First-principles data

| Crystal | Method | Remark | Result |
|---|---|---|---|
| bond scission of adsorbed CH$_{3}$OH that gives CH$_{2}$OH* and H* on ruthenium (10$\bar{1}$1) | rev-vdW-DF2 | this method missed its lab check | activation energy from the adsorbed reactant 0.52 eV; transition-state energy referenced to the vapor-phase reactant -0.30 eV |
| the reaction HCO* → CO* + H* on Mo(321) | RPBE//rev-vdW-DF2 | - | activation energy from the adsorbed reactant 0.64 eV |